Simulation summary

CoLaGe$_{3}$ (I4mm), -2% biaxial strain in the (001) plane by r2SCAN-L -> average DOS within approximately ±0.2 eV of the Fermi level 0.348 states/eV per atom
Mn$_{2}$CoFe$_{3}$ (C2/m), -1.6% biaxial strain in the (001) plane by HSEsol -> average DOS within approximately ±0.2 eV of the Fermi level 0.403 states/eV per atom, spin polarisation in the vicinity of the Fermi level -51.93 %, largest single-site spin moment (m$_{max}$) 3.443 μB
Hf$_{5}$Mg (P-62m), on the lattice of MgAg5 by HSE12 -> average DOS within approximately ±0.2 eV of the Fermi level 0.354 states/eV per atom
CoPtGeSi (P4mm) by GGA-PBEsol -> average DOS within approximately ±0.2 eV of the Fermi level 0.661 states/eV per atom, mean magnitude of the group velocity on the Fermi surface 2.909 10⁵ m/s, Voigt–Reuss–Hill shear modulus 46.42 GPa, Young's modulus E in the Hill approximation 128.6 GPa, elastic constant C$_{11}$ 192.4 GPa, elastic constant C$_{12}$ 182.5 GPa
PtWHf$_{2}$ (P4/mmm) by PBEsol+SOC -> average DOS within approximately ±0.2 eV of the Fermi level 0.694 states/eV per atom, mean magnitude of the group velocity on the Fermi surface 4.260 10⁵ m/s
InTi$_{2}$Si (P4/mmm), on the lattice of Ti2InGa by HSE06 -> average DOS within approximately ±0.2 eV of the Fermi level 0.294 states/eV per atom, mean magnitude of the group velocity on the Fermi surface 5.791 10⁵ m/s
Ti2V2C3 (C2/m), -2.25% biaxial strain in the (001) plane, other dimensions held by r²SCAN -> average DOS within approximately ±0.2 eV of the Fermi level 0.377 states/eV per atom, ⟨σ$_{∥}$⟩ (tension positive) -13.41 GPa
AgTl$_{2}$Sb (Amm2), at 1 GPa by mBEEF -> average DOS within approximately ±0.2 eV of the Fermi level 0.317 states/eV per atom, mean magnitude of the group velocity on the Fermi surface 8.113 10⁵ m/s
AlIn$_{2}$Sb$_{3}$ (I4/mmm), +1.5% uniaxial strain along [110] by r²SCAN -> average DOS within approximately ±0.2 eV of the Fermi level 0.569 states/eV per atom, elastic strain energy 1.554 meV per atom, uniaxial stress (tension positive) 1.309 GPa
ordered HfRuSi$_{0.5}$Ge$_{1.5}$ (Amm2) by HSE12s+SOC -> average DOS within approximately ±0.2 eV of the Fermi level 0.274 states/eV per atom
Pd4NiCoSn2 (Pmmm) by LDA -> average DOS within approximately ±0.2 eV of the Fermi level 0.865 states/eV per atom, spin polarisation in the vicinity of the Fermi level -79.34 %, largest single-site spin moment (m$_{max}$) 1.123 μB
Al$_{4}$CoHf$_{2}$ (Cm), on the lattice of Ti2CoAl4 by GGA-PBEsol -> average DOS within approximately ±0.2 eV of the Fermi level 0.634 states/eV per atom
InPSTe2 (Imm2), at 1 GPa by LDA (remark: doubtful) -> average DOS within approximately ±0.2 eV of the Fermi level 0.396 states/eV per atom
ordered Hf$_{0.5}$Zr$_{0.5}$Fe$_{2}$ (F-43m) by GGA-PBEsol -> average DOS within approximately ±0.2 eV of the Fermi level 0.867 states/eV per atom, spin polarisation in the vicinity of the Fermi level -16.13 %, largest single-site spin moment (m$_{max}$) 1.698 μB, MAE per atom (> 0 for easy axis) 0.000 meV per atom, uniaxial magnetocrystalline anisotropy constant K$_{u}$ (positive for easy axis) 0.000 MJ/m³, orbital contribution to the magnetic moment of the most magnetic element 0.049 μB
Cu$_{2}$BaSi (Pmmn) by TM -> average DOS within approximately ±0.2 eV of the Fermi level 0.376 states/eV per atom
Ag$_{4}$Au$_{4}$Si (I4/mmm) by OFR2 -> average DOS within approximately ±0.2 eV of the Fermi level 0.282 states/eV per atom
Mo$_{2}$TiS$_{2}$Se$_{4}$ (P3m1), -3% uniaxial strain along [1-100], other dimensions held by r2SCAN+D3(BJ) -> average DOS within approximately ±0.2 eV of the Fermi level 0.210 states/eV per atom, elastic strain energy 10.98 meV per atom, uniaxial stress (tension positive) -5.670 GPa
Zn$_{2}$Rh$_{3}$Sb (P-3m1), -0.8% uniaxial strain along [11-20] by LDA -> average DOS within approximately ±0.2 eV of the Fermi level 0.466 states/eV per atom, uniaxial stress (tension positive) -0.454 GPa
IrLu$_{3}$O (R-3c), on the lattice of Sc3IrO by OFR2 -> average DOS within approximately ±0.2 eV of the Fermi level 0.727 states/eV per atom
Al$_{3}$Cu$_{2}$ (P-3m1), -0.8% biaxial strain in the (10-10) plane by MN15-L -> average DOS within approximately ±0.2 eV of the Fermi level 0.210 states/eV per atom
Ta2MoS4Se2 (P3m1) by vdW-DF3-opt2 -> average DOS within approximately ±0.2 eV of the Fermi level 0.609 states/eV per atom
SnGaFe$_{4}$Os$_{2}$ (Amm2), +2.4% biaxial strain in the (010) plane by rVV10 -> average DOS within approximately ±0.2 eV of the Fermi level 0.988 states/eV per atom, spin polarisation in the vicinity of the Fermi level -5.49 %, largest single-site spin moment (m$_{max}$) 2.254 μB
RuW (Imma) by GGA-PBEsol -> average DOS within approximately ±0.2 eV of the Fermi level 1.074 states/eV per atom, mean magnitude of the group velocity on the Fermi surface 3.200 10⁵ m/s
face-centered cubic Ru, +1% biaxial strain in the (111) plane, other dimensions held by LDA -> average DOS within approximately ±0.2 eV of the Fermi level 1.057 states/eV per atom, mean magnitude of the group velocity on the Fermi surface 6.931 10⁵ m/s, elastic strain energy 6.792 meV per atom, ⟨σ$_{∥}$⟩ (tension positive) 8.394 GPa
SnHg$_{4}$Se$_{2}$Te$_{3}$ (Imm2) by r²SCAN -> average DOS within approximately ±0.2 eV of the Fermi level 0.265 states/eV per atom
Ti2Bi (I4/mmm), at 8 GPa by AM05 -> average DOS within approximately ±0.2 eV of the Fermi level 1.192 states/eV per atom
UReB3 (P63/mmc) by WC -> average DOS within approximately ±0.2 eV of the Fermi level 0.708 states/eV per atom
IrCoGa2 (P4/mmm) by TASK -> average DOS within approximately ±0.2 eV of the Fermi level 0.267 states/eV per atom, mean magnitude of the group velocity on the Fermi surface 6.556 10⁵ m/s, spin polarisation in the vicinity of the Fermi level 19.45 %, largest single-site spin moment (m$_{max}$) 0.866 μB
V2Pt3 (Immm), at 3 GPa by r²SCAN -> average DOS within approximately ±0.2 eV of the Fermi level 0.783 states/eV per atom
Bi$_{2}$Cu$_{2}$AuNi$_{3}$ (Amm2) by GGA-PBEsol -> average DOS within approximately ±0.2 eV of the Fermi level 0.611 states/eV per atom
Sn$_{3}$S$_{3}$Se$_{2}$Te (P3m1), -1.6% biaxial strain in the (0001) plane by BEEF-vdW (remark: doubtful: the average over energy may be far from the value at the Fermi level itself, and can even change the other way) -> average DOS within approximately ±0.2 eV of the Fermi level 0.161 states/eV per atom
CdCu$_{4}$Zr (F-43m) by r²SCAN -> average DOS within approximately ±0.2 eV of the Fermi level 0.207 states/eV per atom, Voigt–Reuss–Hill shear modulus 68.36 GPa, Young's modulus E in the Hill approximation 176.7 GPa, elastic constant C$_{11}$ 215.3 GPa, elastic constant C$_{12}$ 105.5 GPa, elastic constant C$_{44}$ 79.14 GPa